DFT results

| formula | case | method | remark | result |
|---|---|---|---|---|
| tris(N,N'-diisopropylformamidinato)indium adsorbed on bare Cu(111) | undissociated, 0.67 molecules/nm² | r2SCAN+rVV10 | - | distortion energy of the surface on adsorption 0.01 eV; adsorbate strain energy (distortion/interaction analysis) 0.43 eV; E_int between the deformed adsorbate and surface -1.96 eV; dispersion component of the adsorption energy from the nonlocal correlation functional -1.28 eV |
| SiMe3(OMe) adsorbed on bare Rh(111) | undissociated, 1.01 molecules/nm² | r2SCAN+rVV10 | - | distortion energy of the surface on adsorption 0.05 eV; adsorbate strain energy (distortion/interaction analysis) 0.12 eV; E_int between the deformed adsorbate and surface -1.20 eV; dispersion component of the adsorption energy from the nonlocal correlation functional -0.60 eV |
| SiH3(NMe2) adsorbed on Si(111), with one CH3 on each top Si atom | undissociated, 0.87 molecules/nm² | r2SCAN+rVV10 | - | distortion energy of the surface on adsorption 0.00 eV; adsorbate strain energy (distortion/interaction analysis) 0.00 eV; E_int between the deformed adsorbate and surface -0.36 eV; dispersion component of the adsorption energy from the nonlocal correlation functional -0.24 eV |
| CO2 adsorbed on amorphous Si3N4 with 4.3 NH2 and 4.3 NH per nm² | undissociated, 0.86 molecules/nm² | r2SCAN+rVV10 | one small patch, and a learned potential made the glass; the surface is metastable, as it has a lower form; at best metastable, as a reacted form is lower in r2SCAN+rVV10 | distortion energy of the surface on adsorption 0.03 eV; adsorbate strain energy (distortion/interaction analysis) 0.02 eV; E_int between the deformed adsorbate and surface -0.51 eV; dispersion component of the adsorption energy from the nonlocal correlation functional -0.19 eV; zero-point vibrational energy difference upon adsorption 0.02 eV; maximum harmonic frequency of the adsorbate 2391 1/cm |
| HI adsorbate on the clean (0001) surface of ruthenium | undissociated, 0.99 molecules/nm² | r2SCAN+rVV10 | at best metastable, as a reacted form is lower in r2SCAN+rVV10 | distortion energy of the surface on adsorption 0.05 eV; adsorbate strain energy (distortion/interaction analysis) 0.01 eV; E_int between the deformed adsorbate and surface -0.94 eV; dispersion component of the adsorption energy from the nonlocal correlation functional -0.29 eV; zero-point vibrational energy difference upon adsorption 0.02 eV; maximum harmonic frequency of the adsorbate 2017 1/cm |
| BF3 adsorbed on amorphous HfO2 with 6.7 OH per nm² | coverage 0.84 per nm², intact | r2SCAN+rVV10 | one small patch, and a learned potential made the glass; a bond of the surface opens | distortion energy of the surface on adsorption 1.02 eV; adsorbate strain energy (distortion/interaction analysis) 2.29 eV; E_int between the deformed adsorbate and surface -5.31 eV; dispersion component of the adsorption energy from the nonlocal correlation functional -0.22 eV; zero-point vibrational energy difference upon adsorption 0.03 eV; maximum harmonic frequency of the adsorbate 1145 1/cm |
| O2 adsorbed on bare amorphous InGaZnO4 | coverage 0.86 per nm², intact | r2SCAN+rVV10 | one small patch, and a learned potential made the glass | distortion energy of the surface on adsorption 0.01 eV; adsorbate strain energy (distortion/interaction analysis) 0.00 eV; E_int between the deformed adsorbate and surface -0.31 eV; dispersion component of the adsorption energy from the nonlocal correlation functional -0.11 eV; zero-point vibrational energy difference upon adsorption 0.02 eV; maximum harmonic frequency of the adsorbate 1589 1/cm |
| WCl5 on partially silylated alpha-cristobalite SiO2(101) with 2.4 OSiMe3 and 2.4 OH per nm² | undissociated, 0.61 molecules/nm² | r2SCAN+rVV10 | distant slab atoms move, so it may depend on the cell's size; one of several forms of this termination | distortion energy of the surface on adsorption 0.67 eV; adsorbate strain energy (distortion/interaction analysis) 0.44 eV; E_int between the deformed adsorbate and surface -2.00 eV; dispersion component of the adsorption energy from the nonlocal correlation functional -0.78 eV; zero-point vibrational energy difference upon adsorption 0.03 eV; maximum harmonic frequency of the adsorbate 399 1/cm |